According to PBEsol on HSE06 geometries, the V_B defect in boron nitride (#216) (charge -2, spin 1/2, about C3v symmetry, nucleus: B with 4 N at 1.48 to 1.61 Å, 4.02 Å from the atom with the most spin, mean of 3 alike) (remark: not a gapped ground state in this method) has an isotropic component of the boron-11 hyperfine interaction of -1.14 MHz, an A_dip(¹¹B) (A∥ = A_iso + 2A_dip) of 0.88 MHz, a ¹¹B nuclear quadrupole coupling eQV_zz/h of -1.17 MHz and a Voronoi spin population of the atom of 0.003 electrons.